Calculations on a sheet of NbWTiS6 with PBE yield an E_vac − E_F of 5.95 eV.